With r2SCAN, we obtain for the (0001) Zr5C4N surface (R-3m, rhombohedral) (terminated by a half layer of N over Zr) a vacuum work function of 4.71 eV.